{"formula": "La2GeAt2", "sg": "R-3m, rhombohedral", "xc": "r2SCAN+rVV10 shifted to the HSE06 gap", "theoretical E_onset − Eg [eV]": 0.07, "threshold energy for direct absorption of 10 per micrometer [eV]": 0.80, "direct-transition absorption coefficient α(589 nm) [per μm]": 20, "photovoltaic efficiency limit of a 0.5 μm film from direct optical transitions [%]": 21.1}
{"formula": "Ag5NpS5", "sg": "C2/m", "xc": "HSE06", "theoretical band gap [eV]": 0.00}
{"formula": "La2IrPd3Si4", "sg": "P-4m2, tetragonal", "xc": "r2SCAN", "NN Ir–Si separation [Å]": 2.46, "NN Pd–Si separation [Å]": 2.46, "NN La–Pd separation [Å]": 3.24}
{"formula": "Ba2SrGa2Al3", "sg": "P6_3/mmc, hexagonal", "xc": "r2SCAN", "absorption cross section per unit volume of a small sphere in water from 400 to 700 nm [μm²/μm³]": 14, "absorption cross section per unit volume of a small sphere in water from 700 to 1350 nm [μm²/μm³]": 4.6}